* Ni4SiAs3 (P-6m2): PET-OMat-S (machine-learned potential) Voigt–Reuss–Hill shear modulus 44.04 GPa, Hill-averaged Young's modulus 119.7 GPa, C11 187.1 GPa, C12 133.9 GPa, C13 107.3 GPa, C33 204.8 GPa